the sixth transition state in the aqueous cleavage of the Si-N bond of Si(NH2)3-N(SiH3)2 (a cluster model of silicon nitride) by HF with HCl (3 further explicit waters, etchant at 1 mol/L, its parts already together, associative path; at this point: Si-N breaks) was studied in ωB97M-V/SMD//B3LYP-D4, where its Si-N Wiberg bond order (bond to the leaving group) equals 0.21, its intrinsic atomic orbital charge on the central Si equals 1.79 e and its intrinsic atomic orbital charge on the leaving N equals -1.14 e.
Within ωB97M-V/SMD//B3LYP-D4, aqueous Si(OH)2-NH in the ring Si(OH)2NH(SiH2NH)3 (before any attack on the bond shown by the dash) is found to have a Si-N Wiberg bond order (bond to the leaving group) of 0.78, an intrinsic atomic orbital charge on the central Si of 1.86 e, an intrinsic atomic orbital charge on the leaving N of -1.21 e, a HOMO energy of -9.544 eV and a LUMO energy (may be a diffuse state) of 0.787 eV.
the third intermediate in the aqueous cleavage of the Si-N bond of Si(NH2)F2-NHSiH3 (a cluster model of silicon nitride) by water (3 further explicit waters, in pure water, associative path; at this point: adduct) was studied in ωB97M-V/SMD//B3LYP-D4, where its Si-N Wiberg bond order (bond to the leaving group) equals 0.77, its intrinsic atomic orbital charge on the central Si equals 1.91 e, its intrinsic atomic orbital charge on the leaving N equals -1.20 e and its Si-O Wiberg bond order (new bond) equals 0.71.
the first transition state in the aqueous cleavage of the Si-N bond of SiF3-N(SiH3)2 (a cluster model of silicon nitride) by two HF (3 further explicit waters, etchant at 1 mol/L, its parts already together, associative path; at this point: Si-F forms and 2 H transfers) was studied in ωB97M-V/SMD//B3LYP-D4, where its Si-N Wiberg bond order (bond to the leaving group) equals 0.82, its intrinsic atomic orbital charge on the central Si equals 2.03 e, its intrinsic atomic orbital charge on the leaving N equals -1.35 e and its Si-F Wiberg bond order (forming bond) equals 0.12.
the first intermediate in the aqueous cleavage of the Si-N bond of Si(NH2)2F-N(SiH3)2 (a cluster model of silicon nitride) by acid hydrolysis with H3O⁺ (3 further explicit waters, etchant at 1 mol/L, associative path; at this point: adduct) was studied in ωB97M-V/SMD//B3LYP-D4, where its Si-N Wiberg bond order (bond to the leaving group) equals 0.72, its intrinsic atomic orbital charge on the central Si equals 1.82 e, its intrinsic atomic orbital charge on the leaving N equals -1.34 e and its Si-O Wiberg bond order (new bond) equals 0.44.
Within ωB97M-V/SMD//B3LYP-D4, the second reaction intermediate for Si–N bond cleavage by H3PO4 in the silicon nitride cluster model Si(OH)2F-NHSiH3 in aqueous solution (3 further explicit waters, etchant at 1 mol/L, associative path; at this point: adduct) is found to have a Si-N Wiberg bond order (bond to the leaving group) of 0.44, an intrinsic atomic orbital charge on the central Si of 1.91 e and an intrinsic atomic orbital charge on the leaving N of -0.94 e.
Within ωB97M-V/SMD//B3LYP-D4, the first activated complex in the rupture of the Si–N bond of Si(NH2)F2–NHSiH3 (a cluster mimicking silicon nitride) by HF2⁻ in aqueous medium (3 further explicit waters, etchant at 1 mol/L, associative path; at this point: Si-F forms and H transfer) is found to have a Si-N Wiberg bond order (bond to the leaving group) of 0.81, an intrinsic atomic orbital charge on the central Si of 1.94 e, an intrinsic atomic orbital charge on the leaving N of -1.20 e and a Si-F Wiberg bond order (forming bond) of 0.14.
Within ωB97M-V/SMD//B3LYP-D4, TS1 for Si-N cleavage of Si(CH3)(OH)2-NHSiH3 (SiCN cluster model) by HF + H3O⁺ in aqueous solution (3 further explicit waters, etchant at 1 mol/L, its parts already together, associative path; at this point: Si-F forms and 2 H transfers) is found to have a Si-N Wiberg bond order (bond to the leaving group) of 0.54, an intrinsic atomic orbital charge on the central Si of 1.79 e, an intrinsic atomic orbital charge on the leaving N of -0.95 e and a Si-F Wiberg bond order (forming bond) of 0.15.
the third transition state in the aqueous cleavage of the Si-N bond of Si(OH)2-NH in the ring Si(OH)2NH(SiH2NH)2 (a cluster model of silicon nitride) by H3PO4 (3 further explicit waters, etchant at 1 mol/L, associative path; at this point: Si-N breaks) was studied in ωB97M-V/SMD//B3LYP-D4, where its Si-N Wiberg bond order (bond to the leaving group) equals 0.12, its intrinsic atomic orbital charge on the central Si equals 1.89 e and its intrinsic atomic orbital charge on the leaving N equals -1.00 e.
the fourth intermediate in the aqueous cleavage of the Si-N bond of Si(NHSiH3)(NH2)2-NHSiH3 (a cluster model of silicon nitride) by HF2⁻ (3 further explicit waters, etchant at 1 mol/L, associative path; at this point: adduct) was studied in ωB97M-V/SMD//B3LYP-D4, where its Si-N Wiberg bond order (bond to the leaving group) equals 0.75, its intrinsic atomic orbital charge on the central Si equals 1.76 e, its intrinsic atomic orbital charge on the leaving N equals -1.18 e and its Si-F Wiberg bond order (new bond) equals 0.47.
Within ωB97M-V/SMD//B3LYP-D4, the first intermediate in the aqueous cleavage of the Si-N bond of Si(NH2)2F-NHSiH3 (a cluster model of silicon nitride) by water (3 further explicit waters, in pure water, associative path; at this point: adduct) is found to have a Si-N Wiberg bond order (bond to the leaving group) of 0.76, an intrinsic atomic orbital charge on the central Si of 1.80 e, an intrinsic atomic orbital charge on the leaving N of -1.19 e and a Si-O Wiberg bond order (new bond) of 0.32.
the second transition state in the aqueous cleavage of the Si-N bond of Si(OSi(OH)3)(OH)2-NHSiH3 (a cluster model of nitride with silica on it) by H3PO4 (3 further explicit waters, etchant at 1 mol/L, associative path; at this point: Si-N breaks) was studied in ωB97M-V/SMD//B3LYP-D4, where its Si-N Wiberg bond order (bond to the leaving group) equals 0.18, its intrinsic atomic orbital charge on the central Si equals 1.91 e and its intrinsic atomic orbital charge on the leaving N equals -0.98 e.
the first-formed intermediate of the aqueous etch step in which H2O, with the help of HF, breaks the Si-N bond of SiF3-N(SiH3)2 (a cluster representing silicon nitride) (3 further explicit waters, etchant at 1 mol/L, associative path; at this point: adduct) was studied in ωB97M-V/SMD//B3LYP-D4, where its Si-N Wiberg bond order (bond to the leaving group) equals 0.76, its intrinsic atomic orbital charge on the central Si equals 1.99 e and its intrinsic atomic orbital charge on the leaving N equals -1.33 e.
Within ωB97M-V/SMD//B3LYP-D4, the second transition state in the aqueous cleavage of the Si-N bond of Si(NH2)2F-NHSiH3 (a cluster model of silicon nitride) by OH⁻ with N(CH3)4⁺ (3 further explicit waters, etchant at 1 mol/L, its parts already together, associative path; at this point: H transfer) is found to have a Si-N Wiberg bond order (bond to the leaving group) of 0.45, an intrinsic atomic orbital charge on the central Si of 1.78 e and an intrinsic atomic orbital charge on the leaving N of -1.05 e.
the first activated complex in the rupture of the Si–N bond of Si(NH2)3–N(SiH3)2 (a cluster mimicking silicon nitride) by H2PO4⁻ in aqueous medium (3 further explicit waters, etchant at 1 mol/L, associative path; at this point: Si-O forms) was studied in ωB97M-V/SMD//B3LYP-D4, where its Si-N Wiberg bond order (bond to the leaving group) equals 0.76, its intrinsic atomic orbital charge on the central Si equals 1.71 e, its intrinsic atomic orbital charge on the leaving N equals -1.31 e and its Si-O Wiberg bond order (forming bond) equals 0.22.
Within ωB97M-V/SMD//B3LYP-D4, the third intermediate in the aqueous cleavage of the Si-N bond of Si(NH2)2(OH)-NHSiH3 (a cluster model of silicon nitride) by H3PO4 with H3O⁺ (3 further explicit waters, etchant at 1 mol/L, its parts already together, associative path; at this point: adduct) is found to have a Si-N Wiberg bond order (bond to the leaving group) of 0.46, an intrinsic atomic orbital charge on the central Si of 1.78 e and an intrinsic atomic orbital charge on the leaving N of -0.93 e.